Crystal; Symmetry; Theory; Result
MgInPS; Pmn2₁; hybrid DFT (HSE06); "calculated direct band gap 1.88 eV; calculated density 3.45 g/cm3; energy above the convex hull of competing phases 52 meV atom⁻¹"
PaGa₃; Pm3̄m; DFT (r2SCAN); "calculated density 9.37 g/cm3; energy above the convex hull of competing phases 18 meV atom⁻¹; atomisation energy per atom 4.11 eV atom⁻¹; total density of states (TDOS) at EF 1.14 per eV per atom"
TlLaO₂; R3m; DFT (r2SCAN); net magnetization 0.0 Bohr magnetons per atom
Tl₂I₃O₃; Cm; r2SCAN+rVV10; V/N 27 Å³ per atom